| formula | case | theory | remark | final-state component of the Si 2p CLS (vs. defect-free Si interior average) [eV] |
|---|---|---|---|---|
| SiO2 on Si(001) under 1.5% biaxial compression | Si atom (bonded to 4 O at 1.61 to 1.62 Å; bonded to the added O; 4.7 Å into the amorphous SiO2 from the interface) at interstitial O (charge -1; spin moment 1 μB; 4.1 Å into the amorphous SiO2 from the interface) in a stack | PBEsol ΔSCF on HSE06 geometries | atoms' shifts narrowly missed their lab check; one small model of the interface; includes a wider rearrangement of the stack; atoms move off their sites; a lower structure may be missing; the frozen core made Si's shifts 12% too large in test molecules; includes this model's interface dipole | 2.26 |